Relaxed structures from a DFT study of Ge on Zr's site next to interstitial O in ZrO2 (P21/c); at a 3-fold site of O

They can include metastable forms, forms that only their symmetry keeps from distorting, and reference structures, such as a clean host or a free molecule. Many lattices were held, and may come from another functional. Learned potentials proposed many of the starting structures, and made any amorphous part.

A supercell with the defect (1 Ge, 49 O and 23 Zr atoms, charge +2), relaxed in r2SCAN:
73
Lattice="-6.0151 5.2249 5.2704 -6.0151 -5.2249 5.2704 3.43 0 10.5114" pbc="T T T"
O -3.465 1.017 3.396
Zr -1.794 -0.189 3.748
Zr -4.676 -2.837 4.153
O -2.996 -1.667 4.471
O -1.141 1.309 5.176
O -0.594 -1.239 5.337
O -5.816 -1.305 5.405
O -5.81 3.896 5.433
O -3.934 -3.465 6.066
O -3.945 1.713 6.055
Zr -2.205 -2.345 6.327
Zr -2.205 2.755 6.452
Zr -5.123 0.174 6.816
Zr 0.065 0.209 6.785
O -3.362 -0.844 7.079
O -6.585 -3.895 7.791
O -6.68 1.357 7.795
O -1.492 1.398 7.83
O -6.203 -1.338 8.05
O -1.036 -1.325 7.994
O -3.855 3.305 7.987
O -6.325 3.929 8.008
O -4.153 -4.44 8.514
O 0.836 0.942 8.642
O -9.461 0.927 8.682
O -4.394 0.792 8.755
Zr -2.636 -0.244 9.008
Zr 2.495 -0.201 8.975
Zr -7.74 -0.132 9.056
Zr -5.489 2.45 9.323
Zr -5.521 -2.836 9.419
O -3.554 3.708 9.387
O -3.78 -1.808 9.679
O -9.077 -1.657 9.823
O -1.98 1.219 10.434
O -7.048 1.339 10.392
O -1.504 -1.341 10.648
O -6.605 -1.317 10.666
O -9.147 -0.648 10.896
O -4.742 -3.573 11.233
O -4.726 1.808 11.219
O 0.419 1.63 11.264
Zr -3.081 -2.421 11.63
Zr -2.987 2.798 11.707
Zr -11.137 0.188 11.995
Zr -0.835 0.194 12.049
Zr -5.944 0.278 11.98
O -4.317 -0.951 12.339
O -4.222 4.332 12.291
O 0.818 -0.927 12.377
O -2.366 -3.904 12.99
O -7.602 1.379 13.018
O -2.435 1.314 13.059
O -1.968 -1.337 13.285
O -7.369 -1.098 13.32
O -1.944 3.855 13.354
O -5.205 0.933 13.853
Ge -8.533 0.124 14.147
Zr -3.546 -0.265 14.261
Zr -1.405 2.31 14.706
Zr -6.378 2.404 14.666
Zr -6.453 -2.814 14.758
O -4.762 -1.679 15.035
O -4.697 3.51 14.986
O -7.959 1.075 15.566
O -2.807 -3.994 15.659
O -2.887 1.218 15.68
O -7.419 -1.44 16.09
O -5.679 1.677 16.548
Zr -3.929 -2.407 16.913
Zr -3.987 2.832 16.917
Zr -6.811 0.141 17.33
O -5.121 -0.969 17.73

A supercell with the defect (1 Ge, 49 O and 23 Zr atoms, charge +2), relaxed in HSE06:
73
Lattice="-6.0151 5.2249 5.2704 -6.0151 -5.2249 5.2704 3.43 0 10.5114" pbc="T T T"
O -3.462 1.012 3.385
Zr -1.794 -0.196 3.748
Zr -4.673 -2.836 4.151
O -3.001 -1.656 4.482
O -1.133 1.311 5.173
O -0.607 -1.239 5.345
O -5.829 -1.304 5.409
O -5.816 3.898 5.439
O -3.933 -3.464 6.044
O -3.935 1.698 6.042
Zr -2.207 -2.341 6.321
Zr -2.209 2.751 6.454
Zr -5.117 0.172 6.819
Zr 0.07 0.212 6.79
O -3.369 -0.863 7.097
O -6.574 -3.888 7.788
O -6.67 1.354 7.787
O -1.478 1.405 7.829
O -1.044 -1.317 8.005
O -3.852 3.302 8.006
O -6.329 3.928 8.013
O -6.215 -1.333 8.051
O -4.133 -4.433 8.483
O 0.848 0.952 8.628
O -4.386 0.796 8.738
O -9.457 0.935 8.669
Zr -2.638 -0.253 9.011
Zr 2.492 -0.205 8.973
Zr -7.746 -0.129 9.052
Zr -5.479 2.444 9.317
Zr -5.53 -2.825 9.427
O -3.56 3.713 9.369
O -3.797 -1.792 9.702
O -9.084 -1.642 9.838
O -1.966 1.209 10.435
O -7.037 1.333 10.383
O -1.517 -1.353 10.656
O -6.615 -1.319 10.664
O -9.149 -0.67 10.902
O -4.735 -3.588 11.215
O -4.715 1.801 11.202
O 0.43 1.614 11.254
Zr -3.094 -2.417 11.635
Zr -2.986 2.795 11.716
Zr -11.142 0.203 11.986
Zr -5.939 0.283 11.976
Zr -0.828 0.187 12.055
O -4.229 4.318 12.308
O -4.329 -0.961 12.356
O 0.812 -0.944 12.393
O -2.354 -3.905 12.977
O -7.579 1.39 13.004
O -2.421 1.311 13.056
O -1.983 -1.337 13.291
O -7.384 -1.085 13.311
O -1.956 3.85 13.363
O -5.192 0.948 13.834
Ge -8.528 0.134 14.127
Zr -3.551 -0.264 14.262
Zr -1.396 2.303 14.708
Zr -6.369 2.402 14.667
Zr -6.448 -2.823 14.774
O -4.704 3.523 15.004
O -4.774 -1.663 15.053
O -7.939 1.06 15.543
O -2.799 -3.992 15.649
O -2.873 1.22 15.672
O -7.421 -1.458 16.108
O -5.667 1.663 16.532
Zr -3.934 -2.399 16.911
Zr -3.985 2.832 16.914
Zr -6.805 0.141 17.327
O -5.129 -0.978 17.742

A supercell with the defect (1 Ge, 49 O and 23 Zr atoms, charge +2), relaxed in PBEsol:
73
Lattice="-6.0151 5.2249 5.2704 -6.0151 -5.2249 5.2704 3.43 0 10.5114" pbc="T T T"
O -3.467 1.01 3.399
Zr -1.791 -0.197 3.748
Zr -4.679 -2.844 4.153
O -2.999 -1.668 4.472
O -1.136 1.308 5.178
O -0.601 -1.238 5.338
O -5.817 -1.304 5.406
O -5.81 3.899 5.426
O -3.926 -3.474 6.059
O -3.945 1.712 6.054
Zr -2.202 -2.337 6.325
Zr -2.203 2.76 6.45
Zr -5.125 0.181 6.818
Zr 0.064 0.216 6.789
O -3.368 -0.851 7.085
O -6.584 -3.893 7.791
O -6.681 1.356 7.794
O -1.487 1.398 7.832
O -1.038 -1.322 7.995
O -3.856 3.292 7.975
O -6.323 3.927 8.005
O -6.206 -1.339 8.051
O -4.16 -4.437 8.513
O 0.838 0.937 8.646
O -9.46 0.926 8.68
O -4.39 0.792 8.75
Zr -2.632 -0.249 9.007
Zr 2.499 -0.209 8.972
Zr -7.74 -0.136 9.058
Zr -5.49 2.442 9.32
Zr -5.525 -2.836 9.425
O -3.565 3.692 9.368
O -3.786 -1.801 9.688
O -9.077 -1.664 9.822
O -1.977 1.22 10.438
O -7.045 1.338 10.391
O -1.506 -1.335 10.647
O -6.605 -1.316 10.664
O -9.144 -0.65 10.878
O -4.739 -3.57 11.237
O -4.723 1.811 11.216
O 0.418 1.635 11.271
Zr -3.08 -2.409 11.631
Zr -2.981 2.8 11.708
Zr -11.143 0.196 11.99
Zr -5.945 0.286 11.979
Zr -0.836 0.2 12.053
O -4.319 -0.947 12.343
O -4.223 4.331 12.294
O 0.817 -0.926 12.38
O -2.364 -3.903 12.991
O -7.59 1.387 13.016
O -2.435 1.312 13.06
O -1.97 -1.339 13.285
O -7.37 -1.1 13.309
O -1.943 3.849 13.351
O -5.201 0.932 13.853
Ge -8.532 0.124 14.151
Zr -3.545 -0.273 14.262
Zr -1.409 2.302 14.706
Zr -6.376 2.402 14.666
Zr -6.452 -2.824 14.763
O -4.763 -1.682 15.04
O -4.696 3.51 14.989
O -7.95 1.089 15.571
O -2.807 -3.994 15.658
O -2.887 1.216 15.681
O -7.426 -1.429 16.082
O -5.677 1.683 16.548
Zr -3.925 -2.397 16.917
Zr -3.984 2.839 16.916
Zr -6.811 0.152 17.331
O -5.123 -0.965 17.729

A supercell with the defect (1 Ge, 49 O and 23 Zr atoms, charge +2), relaxed in RPBE:
73
Lattice="-6.0151 5.2249 5.2704 -6.0151 -5.2249 5.2704 3.43 0 10.5114" pbc="T T T"
O -3.467 1.02 3.403
Zr -1.797 -0.19 3.749
Zr -4.679 -2.84 4.154
O -2.994 -1.673 4.462
O -1.146 1.307 5.177
O -0.586 -1.238 5.335
O -5.807 -1.302 5.403
O -5.805 3.898 5.43
O -3.943 -3.456 6.087
O -3.946 1.712 6.058
Zr -2.203 -2.341 6.329
Zr -2.2 2.757 6.448
Zr -5.126 0.177 6.816
Zr 0.063 0.213 6.783
O -3.352 -0.826 7.064
O -6.599 -3.895 7.792
O -6.69 1.358 7.796
O -1.498 1.393 7.831
O -6.195 -1.344 8.047
O -1.026 -1.328 7.99
O -3.857 3.281 7.981
O -6.322 3.93 8.007
O -4.175 -4.449 8.534
O -9.457 0.931 8.688
O 0.831 0.936 8.655
O -4.41 0.771 8.78
Zr -2.634 -0.243 9.007
Zr 2.495 -0.203 8.975
Zr -7.734 -0.134 9.057
Zr -5.496 2.446 9.33
Zr -5.516 -2.841 9.417
O -3.567 3.688 9.395
O -3.764 -1.827 9.658
O -9.074 -1.663 9.813
O -1.993 1.227 10.435
O -7.057 1.342 10.395
O -1.493 -1.329 10.643
O -6.592 -1.317 10.664
O -9.142 -0.64 10.892
O -4.745 -3.559 11.248
O -4.734 1.819 11.238
O 0.412 1.642 11.274
Zr -3.072 -2.416 11.628
Zr -2.985 2.806 11.706
Zr -11.146 0.189 11.998
Zr -0.84 0.202 12.047
Zr -5.942 0.278 11.98
O -4.306 -0.941 12.322
O -4.212 4.347 12.274
O 0.82 -0.916 12.363
O -2.373 -3.901 12.998
O -7.607 1.38 13.019
O -2.449 1.315 13.061
O -1.955 -1.337 13.284
O -7.355 -1.109 13.317
O -1.931 3.856 13.35
O -5.212 0.919 13.868
Ge -8.536 0.115 14.165
Zr -3.543 -0.269 14.262
Zr -1.414 2.306 14.706
Zr -6.38 2.402 14.662
Zr -6.457 -2.814 14.752
O -4.758 -1.688 15.02
O -4.688 3.498 14.968
O -7.968 1.093 15.585
O -2.819 -3.994 15.662
O -2.9 1.215 15.685
O -7.42 -1.418 16.072
O -5.683 1.688 16.558
Zr -3.926 -2.403 16.913
Zr -3.988 2.835 16.918
Zr -6.811 0.149 17.332
O -5.117 -0.961 17.719
